Q: What does PBEsol give for a neutral vacancy on the As sublattice (site 1 of 2) in Al2AsSb (space group P3m1, no. 156) (periodic cell with 32 atoms)?
A: The computed ε(lowest unoccupied) − ε(highest occupied) is 0.000 eV.